DFT results

ωB97M-V//ωB97X-D3(BJ) predicts that gaseous Nb(O)Et3 (name: triethyloxoniobium) has a C 2p share of the orbital emptied by vertical ionization of 60 %, a Nb 4d share of the orbital emptied by vertical ionization of 17 %, a H 1s share of the orbital emptied by vertical ionization of 12 %, a O 2p share of the orbital emptied by vertical ionization of 4 % and a root-mean-square radius of the orbital emptied by vertical ionization of 1.6 Å.
HSE06 on r2SCAN geometries predicts that a Zn atom (bonded to 4 O; 3.36 Å from the defect) at an O vacancy (charge 0; the missing O was bonded to 1 Ga and 3 Zn; nearest metals Zn at 1.5 Å, Zn at 1.6 Å, Zn at 1.6 Å, Ga at 2.6 Å and Zn at 3.2 Å) in amorphous Ga-Zn oxide (Ga:Zn = 1:5) (remark: such values missed their lab check; a learned potential made the glass) has a quadrupole coupling C_Q of ⁶⁷Zn of 20.6 MHz.
r2SCAN+rVV10 gives a single Ag adatom on monolayer h-BN under 3% of biaxial tension (remark: this method missed its lab check on metal adatoms) an adsorption energy from the free atom (negative if bound) of -0.307 eV.
ωB97M-V with measured sublimation enthalpies gives the reaction WH2Cp2(g) + 4/3 (CH3)2NNH2(g) → W(s) + 2 cyclo[CH2CH2CH2CHCH](g) + 4/3 CH3NCH2(g) + 2/3 N2(g) (remark: this method missed its lab check) a reaction enthalpy at 298 K of -2.30 eV.